Within r2SCAN, CaHg(SO4)2 [No. 164] is found to have an E(VB) − E(VB−1) of 0.00 eV.

CaSc2Pd2 [P4/mbm] was studied in r2SCAN, where its CIELAB lightness L* equals 73, its CIE 1976 a* coordinate equals 3, its colour coordinate b* equals 8 and its C* (CIELAB color) equals 9.